DFT results

ordered AlAs0.5P0.5 [P-4m2] | B3LYP (remark: doubtful: it includes the strain energy of another functional's geometry) | energy of mixing ΔE_mix (reference states: AlP and AlAs, both in space group F-43m) 9.569 meV/atom